Calculated properties

Si-N bond cleavage in Si(NHSiH$_{3}$)$_{2}$(OH)-NHSiH$_{3}$ (silicon nitride cluster model) by HO$_{2}$⁻ in water, O-O bond of HO$_{2}$⁻ retained, associative pathway, 3 additional explicit waters, etchant concentration 1 mol/L by ωB97M-V/C-PCM//B3LYP-D4 (remark: this method missed its lab check) -> Gibbs energy of the product complex relative to the separated reactants (25 °C) -15.7 kJ/mol
bare GaAs(110) surface with no adsorbates, band of the antisymmetric C-H stretch of CH3 bonded to N (the higher in wavenumber of 2 such; 2 modes per cell) at the reacting site after the step SiMe3(NMe2) → SiMe3* + NMe2*, A$_{cell}$ = 1.4 nm² by GGA-PBEsol (remark: not checked against measurements; the product may have lower forms) -> infrared intensity (per cell, field normal to the surface) 5.2 km/mol
(100) face of TiN with no adsorbed species, one impact of a neutral 25 eV Ar atom, along the surface normal, aimed 0.1 Å off the outermost atom (N), line of flight 0.10 Å from N at the top and 0.10 Å from Ti 2.2 Å down from the top, substrate at 0 K, depths positive below the host's highest atom, negative above by r²SCAN molecular dynamics (remark: one trajectory, not a mean) -> kinetic energy of the projectile (at 54.3 fs) 2.83 eV, kinetic energy of the projectile (at 70.4 fs) 3.90 eV, kinetic energy of the projectile (at 83.9 fs) 4.29 eV, kinetic energy of the projectile (at 97.6 fs) 4.43 eV, kinetic energy of the projectile (at 124 fs) 4.44 eV, kinetic energy of the projectile (at 138.6 fs) 4.43 eV
elementary step cyclo[CCH(O)CHCHCH]* → cyclo[CCHCHCHCH]* + O* on the Cu(111) surface by optB88-vdW//rev-vdW-DF2 (remark: not checked against measurements) -> reaction energy (each species adsorbed separately) -0.16 eV
gas-phase reaction IrF$_{6}$ + CH$_{3}$CH$_{2}$OH → Ir(CH$_{3}$CH$_{2}$O)F$_{5}$ + HF by PW6B95-D3(BJ)//ωB97X-D3(BJ) (remark: the same calculation in ωB97M-V missed its lab check on transition metals' reaction enthalpies; strong spin-orbit coupling is left out) -> reaction enthalpy at 298 K -74.3 kJ/mol
β-Ga2O3 [C2/m], In on Ga's site next to a vacancy of Ga, charge -1, spin 1, on the Ga site with 4 O at a mean 1.84 Å and the Ga site with 6 O at a mean 2.00 Å, about Cs symmetry, nucleus: O with 4 Ga at 1.87 to 2.10 Å, 9.73 Å from the atom with the most spin, mean of 2 alike by r²SCAN on HSE06 geometries (remark: in a test radical the isotropic part was over 25% off the all-electron value) -> isotropic ¹⁷O hyperfine coupling a -2.78 MHz, axial ¹⁷O hyperfine coupling b (A∥ = a + 2b) -3.02 MHz
gaseous Ga(NEtMe)3, name: tris(ethylmethylamido)gallium by binary-encounter-Bethe (BEB) theory on G0W0 levels//ωB97X-D3(BJ) (remark: this method missed its lab check) -> peak total electron-impact ionization cross section 38.0 Å²
hexagonal gallium(III) nitride, fluorine–arsenic complex ($\mathrm{F_{N}}$–$\mathrm{As_{N}}$), M$_{tot}$ = 1 μ_B at q = +1, M$_{tot}$ = 0 μ_B at q = 0 by DD-r²SCAN (remark: one charge is never the lowest (negative U); such barriers missed their lab check, and real ones can be far lower) -> classical capture barrier from the configuration-coordinate curves (electron capture at charge +1) 0.04 eV, Marcus capture barrier (electron capture at charge +1) 0.05 eV, Marcus capture barrier (hole capture at charge 0) 0.32 eV